cubic HfN (100) on cubic Ir (111) was studied in r2SCAN+rVV10, where its work of separation equals 4.13 J/m², its shortest distance across equals 2.68 Å and its contact potential equals -3.38 eV. P6/mmm ZrB2(0001) on P63/mmc GaSe(0001) was studied in r2SCAN+rVV10 (remark: this method failed a lab check: work of separation), where its work of separation equals 1.71 J/m². Within r2SCAN+rVV10, NaCl-type LaBi (100) on tetragonal ZnGeP2 (100) (remark: this method failed a lab check: work of separation) is found to have a work of separation of 0.782 J/m². monoclinic ScNbO4 (010) on monoclinic Ta2O5 (111) was studied in r2SCAN+rVV10, where its work of separation equals 1.13 J/m², its shortest distance across equals 2.04 Å and its interface dipole equals -0.0943 eV. Fm-3m Al(111) on P21 HfZrO4(10-2) [ferroelectric hafnia (210)] was studied in r2SCAN+rVV10 (remark: this method failed a lab check: work of separation), where its work of separation equals 1.17 J/m². bilayer VOBr2 was studied in r2SCAN+rVV10, where its work of separation equals 0.242 J/m², its shear stiffness equals 20.9 GPa/nm and its gap between the layers' outermost nuclei equals 2.81 Å. orthorhombic Bi2GeO5 (100) on M'-type GdTaO4 (001) was studied in r2SCAN+rVV10, where its work of separation equals 1.94 J/m², its shortest distance across equals 2.16 Å and its interface dipole equals -0.626 eV. Within r2SCAN+rVV10, Cu3Au-type NbIr3 (111) on L12 NbRh3 (111) is found to have a work of separation of 6.15 J/m², a shortest distance across of 2.70 Å and a contact potential of 0.311 eV. α-Al (111) on rhombohedral KPrTe2 (10-14) was studied in r2SCAN+rVV10 (remark: this method failed a lab check: work of separation), where its work of separation equals 0.588 J/m². Within r2SCAN+rVV10, B32 LiGa (111) on trigonal Sm2O2S (0001) (remark: this method failed a lab check: work of separation) is found to have a work of separation of 0.789 J/m². Within r2SCAN+rVV10, Im-3m Na(110) on Cmcm HfSi2(021) is found to have a work of separation of 1.29 J/m², a shortest distance across of 2.82 Å and a contact potential of -1.92 eV. hexagonal LiPd (10-11) on fcc Cu (110), fit 3 was studied in r2SCAN+rVV10, where its work of separation equals 2.57 J/m², its shortest distance across equals 2.38 Å and its contact potential equals -0.868 eV. CrSi2-type NbGe2 (0001) on high-temperature hexagonal BaAl2O4 (0001) was studied in r2SCAN+rVV10 (remark: this method failed a lab check: work of separation), where its work of separation equals 1.80 J/m². cubic FeRh (110) on monoclinic SrBi2O4 (100) was studied in r2SCAN+rVV10 (remark: this method failed a lab check: work of separation), where its work of separation equals 1.01 J/m². Within r2SCAN+rVV10, rhombohedral MoS2 (0001) on cubic InP (111)B is found to have a work of separation of 0.346 J/m², a shortest distance across of 2.63 Å and an interface dipole of -0.244 eV. Within r2SCAN+rVV10, P21/m MoTe2(001) on P6/mmm AlB2(10-12) is found to have a work of separation of 0.683 J/m², a shortest distance across of 2.36 Å and a contact potential of -0.191 eV. Within r2SCAN+rVV10, orthorhombic MoO3 (100) on rhombohedral SnSb2Te4 (0001) is found to have a work of separation of 0.359 J/m², a shortest distance across of 3.16 Å and an interface dipole of 2.12 eV. R-3m NaInS2(10-14) on P42/mnm SnO2(100) was studied in r2SCAN+rVV10, where its work of separation equals 0.457 J/m², its shortest distance across equals 2.32 Å and its interface dipole equals -0.721 eV. Within r2SCAN+rVV10, bct In (110) on tetragonal NbTe4 (100) is found to have a work of separation of 0.734 J/m², a shortest distance across of 2.99 Å and a contact potential of -0.723 eV. Within r2SCAN+rVV10, Pnma LaScO3(100) on F-43m AlAs(110) is found to have a work of separation of 1.92 J/m², a shortest distance across of 1.78 Å and an interface dipole of -1.74 eV. Within r2SCAN+rVV10, Pnma GdScO3(001) on P31c Ge3N4(10-10) is found to have a work of separation of 2.34 J/m², a shortest distance across of 1.74 Å and an interface dipole of -1.03 eV. β-SiB3 (010) on tetragonal BiOI (001) was studied in r2SCAN+rVV10, where its work of separation equals 0.269 J/m², its shortest distance across equals 2.91 Å and its interface dipole equals 0.825 eV. cubic NiAl (111) on orthorhombic TaVO5 (010) was studied in r2SCAN+rVV10 (remark: this method failed a lab check: work of separation), where its work of separation equals 1.62 J/m². wolframite-type ZnWO4 (110) on rhombohedral LiCoO2 (0001) was studied in r2SCAN+rVV10, where its work of separation equals 0.998 J/m², its shortest distance across equals 1.93 Å and its interface dipole equals 3.14 eV. Fm-3m Au(111) on Cmcm Ca3VN3(010) was studied in r2SCAN+rVV10 (remark: this method failed a lab check: work of separation), where its work of separation equals 1.24 J/m². Within r2SCAN+rVV10, Pm-3m Fe4N(111) on Pm-3m Cu3Au(111) is found to have a work of separation of 3.89 J/m², a shortest distance across of 2.54 Å and a contact potential of -0.153 eV. Within r2SCAN+rVV10, cubic CdS (111)A on rhombohedral Sb2Te2Se (0001) is found to have a work of separation of 0.370 J/m², a shortest distance across of 3.17 Å and an interface dipole of 0.465 eV. cubic CsCl (110) on tetragonal CuGaSe2 (110) was studied in r2SCAN+rVV10, where its work of separation equals 0.307 J/m², its shortest distance across equals 2.45 Å and its interface dipole equals -3.04 eV. P-6m2 GaSe(0001) on Immm Na2PtO2(010) was studied in r2SCAN+rVV10, where its work of separation equals 0.438 J/m², its shortest distance across equals 3.02 Å and its interface dipole equals 0.591 eV. trigonal BaZnO2 (0001) on rhombohedral CuInO2 (01-12), fit 2 was studied in r2SCAN+rVV10, where its work of separation equals 1.30 J/m², its shortest distance across equals 1.94 Å and its interface dipole equals -0.815 eV. orthorhombic Mo2C (010) on orthorhombic InS (010) was studied in r2SCAN+rVV10 (remark: this method failed a lab check: work of separation), where its work of separation equals 2.80 J/m². Within r2SCAN+rVV10, hexagonal Hf (0001) on monoclinic BaBiO3 (20-1) (remark: this method failed a lab check: work of separation) is found to have a work of separation of 5.58 J/m².